Calculations on Ca2AgSbS4 (Fmm2) with r²SCAN yield a Raman shift of the strongest line of 287 cm-1, a % of total integrated Raman intensity in the dominant peak of 42, a differential Raman cross section per unit volume of the strongest line of 22000 ×10⁻⁹ per cm per sr, a summed Raman efficiency ΣS_i (all peaks) of 54000 ×10⁻⁹ per cm per sr and an orientationally averaged clamped-ion permittivity of 8.03.
With HSE06, we obtain for β-sodium disulphide (P63/mmc, #194) a clamped-ion dielectric permittivity ε(∞) of 3.52, a refraction index of 1.88, a birefringence of 0.314, a below-bandgap Fresnel reflectance of 0.093 and an electronic contribution to the polarizability of 9.58 Å³ per formula unit.
Calculations on ordered Mg0.5Cd0.5O (Cm, #8) (600 K) with r²SCAN yield a median speed of the phonons responsible for heat conduction along the hardest heat-flow direction of 2.1 km s⁻¹ and a median relaxation time of heat-carrying phonons along the lowest-κ direction of 17 ps.
With r²SCAN, we obtain for CaVOS2 (C2/m, #12) a ΔHf of -2.02 eV per atom.